Simulation summary

Formula & Case & Theory & Remark & Isotropic hyperfine constant A_iso of ¹¹⁵In [MHz] & ¹¹⁵In A-tensor principal value (smallest by absolute value) [MHz] & Intermediate-magnitude principal value of the ¹¹⁵In hyperfine tensor [MHz] & A_max(¹¹⁵In) (hyperfine principal value of largest magnitude) [MHz] \\
\hline
amorphous InGaZnO4 of low density (5.53 g/cm³) & In atom (neighbours O at 2.05, 2.07, 2.11 and 2.12 Å; nearest metal Zn at 3.09 Å; 2.28 Å from the defect) at an O vacancy (charge +1; the missing O was bonded to 1 In, 1 Ga and 2 Zn; nearest metals Ga at 1.8 Å, Zn at 2.0 Å, In at 2.3 Å, Zn at 2.6 Å and Ga at 3.5 Å) & HSE06 on r2SCAN geometries & not checked against measurements; a learned potential made the glass; this method's Ga and In couplings were 30 to 70% too small in two measured radicals; the isotropic part lacks core polarization; this form is never the stable one in HSE06 & 461 & 446 & 449 & 489 \\